Computed values

spinel cadmium thioindate by DFT (PBEsol) -> Poisson's ratio (Voigt–Reuss–Hill average) 0.355, polycrystalline longitudinal elastic wave velocity v_l 4.602 km/s, transverse wave speed c_T in a polycrystalline solid 2.184 km/s, elastic Debye temperature θ_D 257.9 K; vs experiment: Debye temperature = 480 K (200 K, calorimetric, effective value from heat capacity at this temperature)
LiCa2ReO6 [Fm-3m] by DFT (r2SCAN) -> Poisson's ratio (Voigt–Reuss–Hill average) 0.269, polycrystalline longitudinal elastic wave velocity v_l 6.021 km/s, transverse wave speed c_T in a polycrystalline solid 3.386 km/s, elastic Debye temperature θ_D 500.9 K
rock-salt rubidium fluoride by DFT (LDA) -> Poisson's ratio (Voigt–Reuss–Hill average) 0.311, polycrystalline longitudinal elastic wave velocity v_l 3.771 km/s, transverse wave speed c_T in a polycrystalline solid 1.975 km/s, elastic Debye temperature θ_D 240.7 K; vs experiment: Poisson's ratio = 0.303 (rock salt, single crystal, 300 K, Hill average from single-crystal constants, ultrasonic pulse), longitudinal speed of sound = 3.42 km/s (rock salt, polycrystal), transverse speed of sound = 1.82 km/s (rock salt, polycrystal), Debye temperature = 221 K (rocksalt, calorimetric, low-temperature limit)
L12 Ag3In by WC -> Poisson's ratio (Voigt–Reuss–Hill average) 0.382, polycrystalline longitudinal elastic wave velocity v_l 3.723 km/s, transverse wave speed c_T in a polycrystalline solid 1.629 km/s, elastic Debye temperature θ_D 208.7 K
LaPb3 [Pm-3m] by DFT (r2SCAN) -> Poisson's ratio (Voigt–Reuss–Hill average) 0.322, polycrystalline longitudinal elastic wave velocity v_l 2.765 km/s, transverse wave speed c_T in a polycrystalline solid 1.416 km/s, elastic Debye temperature θ_D 151.7 K
AuCu3-type ScIn3 [Pm-3m, no. 221] by DFT (PBE) -> Poisson's ratio (Voigt–Reuss–Hill average) 0.332, polycrystalline longitudinal elastic wave velocity v_l 3.492 km/s, transverse wave speed c_T in a polycrystalline solid 1.750 km/s, elastic Debye temperature θ_D 204.1 K
silver monoiodide (AgI) [Fm-3m, no. 225] by PBE+D3 -> Poisson's ratio (Voigt–Reuss–Hill average) 0.356, polycrystalline longitudinal elastic wave velocity v_l 2.819 km/s, transverse wave speed c_T in a polycrystalline solid 1.333 km/s, elastic Debye temperature θ_D 146.0 K; vs experiment: AgI (phase not stated): longitudinal speed of sound = 2.29 km/s (298 K), transverse speed of sound = 0.88 km/s (298 K); AgI (zincblende, F-43m): Debye temperature = 134 K; AgI (β, P63mc): Poisson's ratio = 0.4
KTaO3 [Pm-3m] by DFT (PBE) -> Poisson's ratio (Voigt–Reuss–Hill average) 0.230, polycrystalline longitudinal elastic wave velocity v_l 7.175 km/s, transverse wave speed c_T in a polycrystalline solid 4.248 km/s, elastic Debye temperature θ_D 595.1 K; vs experiment: Poisson's ratio = 0.27, Debye temperature = 594 K (cubic perovskite, from elastic constants, low-temperature limit)